{"compound": "trigonal AgCuAl3(11-20) surface", "space_group": "P3m1", "system": "4.2 Å film", "method": "r²SCAN", "surface energy [J/m2]": 0.9}
{"compound": "elemental silicon-II(001) surface", "system": "4.0 Å film", "method": "BLYP", "remark": "doubtful: it includes the strain energy of another functional's geometry", "surface energy [J/m2]": 0.3, "expt.": "Si (Fd-3m): surface energy 1.23 J/m² ({111} implied)"}